MgPt (P4/mmm), no spin
functional: r2SCAN
density: 11.79 g/cm³
cohesive energy: 4.61 eV/atom
states at Fermi level: 0.20 per eV per atom

monoclinic TiMoCl6 (C2, monoclinic)
functional: r2SCAN+U+rVV10
net magnetic moment: 0.25 μB per atom

orthorhombic CaGdAlO4 (Cmc2_1, orthorhombic)
functional: PBE
net magnetic moment: 0.00 μB per atom

antiperovskite Pr3InN (Pm-3m, cubic)
functional: r2SCAN+rVV10
remark: 4f moments left out
net magnetic moment: 0.00 μB per atom